Calculated properties

* PbO (P4/nmm): HSE theoretical bandgap 2.24 eV; vs experiment: band gap 1.9 eV (tetragonal, indirect)
* CsVN2 (Fd-3m): r²SCAN atomic volume 18.0 Å³/atom
* Th2PtP2 (P6_3/mmc): the RPA on the volume (on r2SCAN's orbitals) V_RPA 21.84 Å³/atom
* Ag2MgGeO4 (I-4): HSE theoretical min. direct gap 2.19 eV
* SrCa(CO3)2 (Pmc2_1), (010) facet: r2SCAN+rVV10 surface energy 0.94 J/m2
* Ti3ZnN (Pm-3m): r²SCAN bulk modulus B_0 174 GPa
* Nb6V3Ni3C2 (Imm2): r²SCAN bulk modulus B_0 226 GPa
* PrFe2B2 (I4/mmm), U: 5, valence: 3: r2SCAN+U, with Pr³⁺ and U = 5 eV highest filled 4f level in r2SCAN+U -4.0 eV, energy position of the first unoccupied 4f state from r²SCAN+U 2.0 eV
* Y3GaS6 (Cmc21): r²SCAN theoretical density 3.83 g/cm³, energy relative to competing phases -8 meV/atom, atomization energy per atom 5.31 eV atom⁻¹
* Y2Si3O9 (P63/mcm): G₀W₀@HSE06 minimum direct energy gap E_g from HSE06-based G₀W₀ 8.25 eV, difference between the lowest direct and fundamental band gaps (E_dir − E_g) from G₀W₀ on top of HSE06 0.21 eV
* Ti5Rh (Cmcm): r²SCAN rigidity modulus 44 GPa, Young's modulus 119 GPa
* Dy3Ir7B2 (R-3m), (01-12) facet: r²SCAN vacuum work function 4.37 eV
* Bi5Ir2O12 (C2/m): GGA-PBEsol total magnetic moment per atom 0.00 μ_B/atom
* Cr8O21 (P-1), (011) facet: r2SCAN+U surface energy 0.34 J/m2
* La2GdO3 (Immm): r2SCAN linear response energy width of the spin-wave dispersion from a linear-response (LR) calculation 7 meV, Curie-Weiss temperature from linear response -18 K, magnon velocity v_m calculated by the linear-response method 2.5 km s⁻¹, Néel temperature in the mean-field approximation (linear response) 72 K
* In3VO6 (Ia-3): HSE total magnetic moment per atom 0.00 μ_B/atom
* SrCaSn (Pnma), (001) facet: r²SCAN surface energy 0.67 J/m2
* Cs4CrSe4 (P42/nmc): r2SCAN+rVV10 bulk modulus B_0 18 GPa
* chalcopyrite MgSnAs2 (I-42d), (110) surface: r²SCAN ionization potential (IP) 5.43 eV
* Zr4InC3 (P6_3/mmc), (10-10) facet: r²SCAN vacuum work function 3.56 eV
* Li3FeCr2O6 (C2/m): LDA+U spin-spiral rotation angle per unit length (generalized Bloch theorem) 0 ° per nm
* Pb2HfTiO6 (I4mm), (110) facet: r²SCAN surface energy 0.93 J/m2
* Fe8Co (I4/mmm): r²SCAN atomic volume 11.7 Å³/atom
* Hg3In2Te6 (C2): r2SCAN+rVV10 E_f -0.30 eV atom⁻¹
* Sc6Te2Se (C2/m), (310) facet: r²SCAN vacuum work function 3.34 eV
* CaMgAl (Imma): r2SCAN+rVV10 total magnetic moment per atom 0.00 μ_B/atom
* olivine-type Na2BeF4: r2SCAN+rVV10 total magnetic moment per atom 0.00 μ_B/atom
* As (Pm-3m), no spin: r²SCAN theoretical density 6.28 g/cm³, atomization energy per atom 2.71 eV atom⁻¹, Fermi-level density of states 0.394 per eV per atom; vs experiment: As (R-3m): density 5.75 g/cm³ (printed as specific gravity), cohesive energy 69 kcal/mol (0 K)
* Mg2GeSiN4 (Pmn2_1): HSE theoretical min. direct gap 3.97 eV
* Ni2V8O15 (C2/c), double counting: fixed, kelvin: 600: r2SCAN+DMFT at 600 K with a fixed double counting, paramagnetic E_g (DMFT, paramagnetic) 0.0 eV, largest long-time local moment (z component, paramagnetic DMFT) 1.69 μ_B, largest single-axis instantaneous local moment from dynamical mean-field theory 1.97 μ_B
* Ca3Ni2O7 (Cmc2_1): r²SCAN rigidity modulus 74 GPa, Young's modulus 193 GPa
* CuNbF6 (R-3), (11-26) facet: r2SCAN+rVV10 surface energy 0.33 J/m2